First-principles data

[CCSD(T)//ωB97X-D3(BJ)] loss of Br⁻ from BBrI on gas-phase electron attachment to leave neutral BI (remark: not checked against measurements): thermochemical threshold energy at 0 K = -0.48 eV
[CCSD(T)//ωB97X-D3(BJ)] gas-phase dissociative electron attachment e⁻ + SeCl(OiPr) → Se(OiPr)⁻ + Cl (remark: not checked against measurements): thermochemical threshold energy at 0 K = 0.76 eV
[ωB97M-V//ωB97X-D3(BJ)] loss of Cl⁻ from MoCl5(SH) on gas-phase electron attachment to leave neutral MoCl4(SH) (remark: not checked against measurements; far from the other functionals): thermochemical threshold energy at 0 K = -2.79 eV
[PBE0-D3(BJ)//ωB97X-D3(BJ)] the gas-phase dissociative ionization e⁻ + AsHMe2 → AsHMe⁺ + CH3 + 2 e⁻ (remark: not checked against measurements): thermochemical threshold energy at 0 K = 11.21 eV
[r2SCAN-D4//ωB97X-D3(BJ)] gas-phase dissociative electron attachment e⁻ + SiH2(OEt)2 → SiH2(OEt) + OEt⁻ (remark: not checked against measurements): thermochemical threshold energy at 0 K = 3.16 eV
[B2GP-PLYP-D3(BJ)//ωB97X-D3(BJ)] gas-phase dissociative ionization e⁻ + Hf(OMe)4(NHMe2) → Hf(OMe)3(NHMe2) + OCH3⁺ (rearranged) + 2 e⁻ (remark: not checked against measurements): thermochemical threshold energy at 0 K = 12.40 eV
[PBE0-D3(BJ)//ωB97X-D3(BJ)] gas-phase ion-pair formation e⁻ + SiH2(NHMe2) → SiH(NHMe2)⁺ + H⁻ + e⁻ (remark: not checked against measurements): thermochemical threshold energy at 0 K = 8.76 eV
[ωB97M-V//ωB97X-D3(BJ)] gas-phase dissociative electron attachment e⁻ + InMe(OH) → InMe + OH⁻ (remark: not checked against measurements): thermochemical threshold energy at 0 K = 0.73 eV
[PBE0-D3(BJ)//ωB97X-D3(BJ)] gas-phase dissociative ionization e⁻ + Zn(OEt) → Zn⁺ + OEt + 2 e⁻ (remark: not checked against measurements; a structure keeps a stray imaginary mode): thermochemical threshold energy at 0 K = 10.38 eV
[r2SCAN-D4//ωB97X-D3(BJ)] gas-phase ion-pair formation e⁻ + n-C4H10 → C2H5⁺ + C2H5⁻ + e⁻, parent molecule: butane (remark: not checked against measurements): thermochemical threshold energy at 0 K = 12.01 eV
[PBE0-D3(BJ)//ωB97X-D3(BJ)] the gas-phase dissociative electron attachment e⁻ + InMe2(CH2SiMe3) → InMe(CH2SiMe3)⁻ + CH3 (remark: not checked against measurements): thermochemical threshold energy at 0 K = 1.22 eV
[r2SCAN-D4//ωB97X-D3(BJ)] gas-phase dissociative ionization e⁻ + SnMe(SiH3) → SnMe⁺ + SiH3 + 2 e⁻ (remark: not checked against measurements): thermochemical threshold energy at 0 K = 8.92 eV
[B2GP-PLYP-D3(BJ)//ωB97X-D3(BJ)] the gas-phase ion-pair formation e⁻ + SnCl3(OSiH3) → SnCl3⁻ + SiH3O⁺ (rearranged) + e⁻ (remark: not checked against measurements): thermochemical threshold energy at 0 K = 5.85 eV
[B2GP-PLYP-D3(BJ)//ωB97X-D3(BJ)] gas-phase dissociative ionization e⁻ + AlH3(NEtMe2) → AlH3⁺ + NEtMe2 + 2 e⁻ (remark: not checked against measurements): thermochemical threshold energy at 0 K = 11.67 eV
[CCSD(T)//ωB97X-D3(BJ)] SnH + F⁺ + 2e⁻ channel in the electron ionization of gas-phase SnHF (remark: not checked against measurements): thermochemical threshold energy at 0 K = 22.27 eV
[ωB97M-V//ωB97X-D3(BJ)] BCl2 + H⁺ + 2e⁻ channel in the electron ionization of gas-phase BHCl2 (remark: not checked against measurements): thermochemical threshold energy at 0 K = 17.96 eV
[ωB97M-V//ωB97X-D3(BJ)] the gas-phase dissociative ionization e⁻ + NbH → Nb + H⁺ + 2 e⁻ (remark: not checked against measurements): thermochemical threshold energy at 0 K = 16.12 eV
[CCSD(T)//ωB97X-D3(BJ)] the gas-phase ion-pair formation e⁻ + GeMeI → GeI⁺ + CH3⁻ + e⁻ (remark: not checked against measurements): thermochemical threshold energy at 0 K = 9.74 eV
[ωB97M-V//ωB97X-D3(BJ)] the gas-phase dissociative ionization e⁻ + GaMe2(GeH3) → GaMe2 + GeH3⁺ + 2 e⁻ (remark: not checked against measurements): thermochemical threshold energy at 0 K = 10.74 eV
[B2GP-PLYP-D3(BJ)//ωB97X-D3(BJ)] ion-pair production in the gas phase (e + LaI3 → LaI2⁺ + I⁻ + e) (remark: not checked against measurements): thermochemical threshold energy at 0 K = 6.83 eV
[r2SCAN-D4//ωB97X-D3(BJ)] ion-pair production in the gas phase (e + NbO(NH2)3 → Nb(NH2)3⁺ + O⁻ + e) (remark: not checked against measurements; a structure keeps a stray imaginary mode): thermochemical threshold energy at 0 K = 12.18 eV
[r2SCAN-D4//ωB97X-D3(BJ)] loss of F⁻ from ZnF(OH) on gas-phase electron attachment to leave neutral Zn(OH) (remark: not checked against measurements): thermochemical threshold energy at 0 K = 1.92 eV
[r2SCAN-D4//ωB97X-D3(BJ)] I atom elimination from InI2 upon gas-phase electron capture to leave the InI⁻ anion (remark: not checked against measurements): thermochemical threshold energy at 0 K = 0.41 eV
[B2GP-PLYP-D3(BJ)//ωB97X-D3(BJ)] gas-phase dissociative electron attachment e⁻ + AlMe2Cl → AlMeCl + CH3⁻ (remark: not checked against measurements): thermochemical threshold energy at 0 K = 3.51 eV
[CCSD(T)//ωB97X-D3(BJ)] Cl-atom loss on electron ionization of gaseous CoCl2(OH2) (products: CoCl(OH2)⁺ + Cl + 2 e⁻) (remark: not checked against measurements): thermochemical threshold energy at 0 K = 11.32 eV
[ωB97M-V//ωB97X-D3(BJ)] gas-phase dissociative ionization e⁻ + Ni(EtCp)H → NiH⁺ + EtCp + 2 e⁻ (remark: not checked against measurements): thermochemical threshold energy at 0 K = 11.25 eV
[B2GP-PLYP-D3(BJ)//ωB97X-D3(BJ)] the gas-phase ion-pair formation e⁻ + AlMe(SMe) → Al(SMe)⁺ + CH3⁻ + e⁻ (remark: not checked against measurements): thermochemical threshold energy at 0 K = 9.89 eV
[r2SCAN-D4//ωB97X-D3(BJ)] EI fragmentation pathway GaF + e⁻ → Ga⁺ + F + 2e⁻ (gas phase) (remark: not checked against measurements): thermochemical threshold energy at 0 K = 12.15 eV
[PBE0-D3(BJ)//ωB97X-D3(BJ)] gas-phase dissociative ionization e⁻ + SiCl2(OEt) → SiCl2⁺ + OEt + 2 e⁻ (remark: not checked against measurements; a structure keeps a stray imaginary mode): thermochemical threshold energy at 0 K = 12.45 eV
[PBE0-D3(BJ)//ωB97X-D3(BJ)] F-atom loss on electron ionization of gaseous SiF3O (products: SiOF2⁺ + F + 2 e⁻) (remark: not checked against measurements): thermochemical threshold energy at 0 K = 15.68 eV
[CCSD(T)//ωB97X-D3(BJ)] gas-phase ion-pair formation e⁻ + NEt → H2CN⁺ (rearranged) + CH3⁻ + e⁻, parent molecule: ethylnitrene (remark: not checked against measurements): thermochemical threshold energy at 0 K = 8.21 eV
[CCSD(T)//ωB97X-D3(BJ)] gas-phase dissociative ionization e⁻ + P(OEt) → P⁺ + OEt + 2 e⁻ (remark: not checked against measurements; a structure keeps a stray imaginary mode): thermochemical threshold energy at 0 K = 13.69 eV